* clean Mo(110) surface, surface Mo atom (bonded to 10 Mo, and to 2 C of the adsorbate; level with the adsorbate-free surface's top heavy atom) beside intact adsorbed W(CO)6, θ = 0.89 nm⁻²: r2SCAN on r2SCAN+rVV10 geometries (remark: partly dissociated, with a bond stretched by over 18%) ground-state q_Bader(Mo) 0.33 e, Bader charge on Mo in the core-hole state, including the charge of the hole -0.14 e